Calculations on a freestanding ZrO2 membrane with (201) faces and 8 cation layers, derived from the antipolar orthorhombic Pbca polymorph (6 adsorbed H2O per face per 75 Å² surface unit cell, indices based on a 10.1 × 5.3 × 5.1 Å unit cell) with r2SCAN+rVV10 (remark: not checked against measurements) yield an average bond distance in metal layer 1 counting inward from the surface (mean of top and bottom) of 2.127 angstrom, an average bond distance in metal layer 2 counting inward from the surface (mean of top and bottom) of 2.148 angstrom, an average bond distance in metal layer 3 counting inward from the surface (mean of top and bottom) of 2.151 angstrom and an average bond distance in metal layer 4 counting inward from the surface (mean of top and bottom) of 2.150 angstrom.
With r2SCAN+rVV10, we obtain for a free-standing 6-cation-layer (01-11) slab of hexagonal P-3m1 La2O3 (indexed using lattice parameters 3.9, 3.9 and 6.1 Å, 2×1 simulation cell, 3 HF per 55 Å² added to each of the two surfaces) (remark: not checked against measurements) an average bond distance in metal layer 1 counting inward from the surface (mean of top and bottom) of 2.448 angstrom, an average bond distance in metal layer 2 counting inward from the surface (mean of top and bottom) of 2.447 angstrom and an average bond distance in metal layer 3 counting inward from the surface (mean of top and bottom) of 2.452 angstrom.
Calculations on a freestanding (0001)-oriented film of wurtzite GaN (P63mc, 6 cation layers thick) (2×2 supercell, 1 N³⁻ per 35 Å² cell moved from the −P face to the +P face) with r2SCAN+rVV10 (remark: not checked against measurements) yield a mean metal–ligand bond distance ⟨d⟩ in metal layer 1 numbered from the positive polar face of 1.965 angstrom, a mean metal–ligand bond distance ⟨d⟩ in metal layer 2 numbered from the positive polar face of 1.952 angstrom, a mean metal–ligand bond distance ⟨d⟩ in metal layer 3 numbered from the positive polar face of 1.948 angstrom, a mean metal–ligand bond distance ⟨d⟩ in metal layer 4 numbered from the positive polar face of 1.947 angstrom, a mean metal–ligand bond distance ⟨d⟩ in metal layer 5 numbered from the positive polar face of 1.944 angstrom and a mean metal–ligand bond distance ⟨d⟩ in metal layer 6 numbered from the positive polar face of 1.884 angstrom.
Calculations on an unsupported (100) film of bct (P42/mnm) AlN, 6 cation layers thick (indexed using lattice parameters 5.3, 5.3 and 3.1 Å, 2×1 simulation cell, 2 HF per 33 Å² added to each of the two surfaces) with r2SCAN+rVV10 (remark: not checked against measurements) yield an average bond distance in metal layer 1 counting inward from the surface (mean of top and bottom) of 1.851 angstrom, an average bond distance in metal layer 2 counting inward from the surface (mean of top and bottom) of 1.886 angstrom and an average bond distance in metal layer 3 counting inward from the surface (mean of top and bottom) of 1.884 angstrom.